Calculated properties

According to PBEsol, a neutral oxygen self-interstitial in rhombohedral BiNbO6Sr2 [R3, #146] (30-atom simulation cell) has a median of the energy distribution of optical transitions of 5.997 eV.

At the LDA level, the cubic AsTi (001) surface [P2_13, #198] (12.5 Å thick) shows a DOS within ~0.4 eV of EF of 0.647 states/eV per atom.

At the MACE-MPA-0 (machine-learned potential) level, tetragonal H2PdRb2 [I4/mmm, #139] shows a mean atomic volume of 24 A^3/atom.

According to SG4, monoclinic AsCdPbSb [Cc, #9] has a mean atomic volume of 32 A^3/atom.

According to PBEsol, monoclinic Bi4MoO12W [Cm, #8] has a mean atomic volume of 14 A^3/atom.

At the PBEsol+DMFT level, TaCo4Ag [F-43m] shows a largest lasting magnetic moment of any d shell in the paramagnetic regime of 0.476 μ_B and a maximum equal-time d-shell moment of 1.515 μ_B.

According to LDA, the trigonal C4SiTi2W (11-20) surface [P3m1, #156] (8.1 Å thick) (remark: doubtful: it includes the strain energy of another functional's geometry) has a γ_surf of 2.3 J/m².

At the rev-vdW-DF2 level, orthorhombic Al2NiPd6 [Fmmm, #69] shows a theoretical bandgap energy of 0.0 eV.

At the PBEsol level, the monoclinic Ga4Mg2Y (100) surface [C2/c, #15] (8.1 Å thick) shows a DOS within ~0.2 eV of EF of 0.639 states/eV per atom.

At the HISS level, CdHg3Te4 [R3m] shows a theoretical direct gap Eg,dir of 0.472 eV.

At the SevenNet-0 (machine-learned potential) level, zinc at the mercury position in monoclinic Cu2HgSeSiTe3 [Cm, #8] (1 out of 4) shows an energy of substitution of -0.6 eV.

At the AM05 level, La substituting for Ti in C15 TiCo2 [Fd-3m] (1 in 8) shows a DOS within ~0.4 eV of EF of 1.369 states/eV per atom.

According to PET-OMat-S (machine-learned potential), phosphorus at the arsenic position (next to 1 As and 3 Pd) in rhombohedral As8IrPd3 [R-3, #148] (1 out of 16) has an energy of substitution of 0.0 eV.

At the PBEsol level, the tetragonal AgBO2 (110) surface [I-42d, #122] (8.2 Å thick) shows a CBM depth below vacuum of 4.4 eV.

According to HISS, the tetragonal CuIrO4 (110) surface [I4_1md, #109] (8.8 Å thick) (remark: doubtful) has a theoretical bandgap energy of 0.3 eV.

According to MS2, Zr2TiS3Se3 [R3] (remark: doubtful: it includes the strain energy of another functional's geometry) has an enthalpy of formation of -1.5 eV/atom.

According to LDA, the hexagonal In5Sr (10-10) surface [P6/mmm, #191] (17.9 Å thick) has a DOS within ~0.2 eV of EF of 0.615 states/eV per atom.

According to rev-vdW-DF2, a neutral tin-site vacancy in rhombohedral Ag4Se8Sn3 [R-3m, #166] (30-atom supercell, elemental reference states) (remark: doubtful: it includes the strain energy of another functional's geometry) has a formation enthalpy of 1.8 eV.

At the HSE06 level, a neutral barium-site vacancy (8-fold site) in tetragonal Au2Ba5Ga [I4/mcm, #140] (32-atom simulation cell) shows a DOS within ~0.4 eV of EF of 0.799 states/eV per atom.

According to PET-OMat-S (machine-learned potential), monoclinic AsGa2Sb [Cm, #8] has a ΔH_mix relative to GaAs (P63mc) and GaSb (P63mc) of 26.41 meV atom⁻¹.

According to r2SCAN+rVV10, palladium at the copper position in cubic AgBiCu4 [F-43m, #216] (1 out of 16) has an energy of substitution of -0.5 eV.

According to MACE-MPA-0 (machine-learned potential), rhombohedral Ba2GaIn3O8 [R-3m, #166] (remark: doubtful: the cell and its end members may not have kept one structure) has a ΔH_mix relative to BaIn2O4 (Fd-3m) and BaGa2O4 (Fd-3m) of 4.775 meV atom⁻¹.

At the PBEsol level, the monoclinic C6MoTa4V (110) surface [C2/m, #12] (8.8 Å thick) shows a theoretical bandgap energy of 0.0 eV.

According to HSE12s+SOC, a slab cut parallel to the (110) plane of Mo2Ti (thickness of about 11 Å, with substitution of the outermost Ti by Nb) (remark: doubtful) has a DOS within ~0.2 eV of EF of 0.621 states/eV per atom.